First-principles data

When CdSb<sub>2</sub> [I4<sub>1</sub>22] (temperature: 300, bands: hse06, carriers: holes, doping: 19) is calculated with strained cells' levels (r2SCAN, without spin-orbit coupling), the holes' deformation potential is 1.0 eV.
We ran strained cells' levels (r2SCAN, without spin-orbit coupling) on cubic antiperovskite K<sub>3</sub>AuO (temperature: 900, bands: hse06, carriers: holes, doping: 19) and found that its holes' deformation potential is 2.1 eV.
We ran strained cells' levels (r2SCAN, without spin-orbit coupling) on ZrAuAl [F-43m] (temperature: 900, bands: hse06, carriers: holes, doping: 19) and found that its holes' deformation potential is 2.4 eV.
When stannite Cu<sub>2</sub>ZnSiTe<sub>4</sub> (temperature: 600, bands: hse06, carriers: holes, doping: 19) is calculated with strained cells' levels (r2SCAN, without spin-orbit coupling), the holes' deformation potential is 2.2 eV.
We ran strained cells' levels (r2SCAN, without spin-orbit coupling) on ScSbTe<sub>3</sub> [R3m] (temperature: 600, bands: hse06, carriers: holes, doping: 19) and found that its holes' deformation potential is 4.7 eV.
We ran strained cells' levels (r2SCAN, without spin-orbit coupling) on Cu<sub>2</sub>HgSiTe<sub>4</sub> [I-42m] (temperature: 600, bands: hse06, carriers: holes, doping: 19) and found that its holes' deformation potential is 2.6 eV.
When ordered CdSb<sub>0.5</sub>As<sub>0.5</sub> [P2<sub>1</sub>/c] (temperature: 600, bands: hse06, carriers: holes, doping: 19) is calculated with strained cells' levels (r2SCAN, without spin-orbit coupling), the holes' deformation potential is 1.5 eV.
We ran strained cells' levels (r2SCAN, without spin-orbit coupling) on ordered In<sub>0.5</sub>Al<sub>0.5</sub>P [I-42d] (temperature: 300, bands: hse06, carriers: holes, doping: 19) and found that its holes' deformation potential is 1.6 eV.
When Hg<sub>2</sub>Ni<sub>3</sub>O<sub>8</sub> [C2/m] (temperature: 600, bands: hse06, carriers: holes, doping: 19) is calculated with strained cells' levels (r2SCAN, without spin-orbit coupling), the holes' deformation potential is 2.2 eV.
When CsGaP<sub>2</sub> [P2<sub>1</sub>2<sub>1</sub>2<sub>1</sub>] is calculated with strained cells' levels (r2SCAN, without spin-orbit coupling), the holes' deformation potential is 1.7 eV.
We ran strained cells' levels (r2SCAN, without spin-orbit coupling) on NaBaHgBi [F-43m] (temperature: 300, bands: hse06, carriers: holes, doping: 19) and found that its holes' deformation potential is 1.0 eV.
We ran strained cells' levels (r2SCAN, without spin-orbit coupling) on Hg2GeTe4 [I-4] (temperature: 600, bands: hse06, carriers: holes, doping: 19) and found that its holes' deformation potential is 2.9 eV.
When Cu<sub>3</sub>Au<sub>3</sub>Ta<sub>2</sub>Se<sub>8</sub> [C222] is calculated with strained cells' levels (r2SCAN, without spin-orbit coupling), the holes' deformation potential is 0.9 eV.
When BaZn<sub>2</sub>N<sub>2</sub> [I4<sub>1</sub>/amd] (temperature: 600, bands: hse06, carriers: holes, doping: 19) is calculated with strained cells' levels (r2SCAN, without spin-orbit coupling), the holes' deformation potential is 1.8 eV.
When CsPbP [P63mc] (temperature: 600, bands: hse06, carriers: holes, doping: 19) is calculated with strained cells' levels (r2SCAN, without spin-orbit coupling), the holes' deformation potential is 0.6 eV.
When Sr3BiN [P63/mmc] (temperature: 600, bands: hse06, carriers: holes, doping: 19) is calculated with strained cells' levels (r2SCAN, without spin-orbit coupling), the holes' deformation potential is 1.7 eV.
We ran strained cells' levels (r2SCAN, without spin-orbit coupling) on Au3Ge2Si3P6 [I-43m] (temperature: 900, bands: hse06, carriers: holes, doping: 19) and found that its holes' deformation potential is 3.1 eV.
We ran strained cells' levels (r2SCAN, without spin-orbit coupling) on CuAu<sub>3</sub>Ga<sub>3</sub>AlTe<sub>8</sub> [P-4] and found that its holes' deformation potential is 2.2 eV.
We ran strained cells' levels (r2SCAN, without spin-orbit coupling) on TiPtSi [F-43m] (temperature: 900, bands: hse06, carriers: holes, doping: 19) and found that its holes' deformation potential is 1.5 eV.
We ran strained cells' levels (r2SCAN, without spin-orbit coupling) on AuGaSe<sub>2</sub> [Ibam] (temperature: 600, bands: hse06, carriers: holes, doping: 19) and found that its holes' deformation potential is 4.2 eV.
When ordered Hg<sub>0.125</sub>Cd<sub>0.875</sub>Te [F-43m] is calculated with strained cells' levels (r2SCAN, without spin-orbit coupling), the holes' deformation potential is 2.1 eV.
When cubic antiperovskite Na<sub>3</sub>HTe (temperature: 900, bands: hse06, carriers: holes, doping: 19) is calculated with strained cells' levels (r2SCAN, without spin-orbit coupling), the holes' deformation potential is 2.6 eV.
We ran strained cells' levels (r2SCAN, without spin-orbit coupling) on La<sub>3</sub>Au<sub>3</sub>Bi<sub>3</sub>As [R3c] (temperature: 900, bands: hse06, carriers: holes, doping: 19) and found that its holes' deformation potential is 1.0 eV.
We ran strained cells' levels (r2SCAN, without spin-orbit coupling) on CdSn<sub>12</sub>Te<sub>10</sub>S<sub>3</sub> [R3] (temperature: 300, bands: hse06, carriers: holes, doping: 19) and found that its holes' deformation potential is 3.0 eV.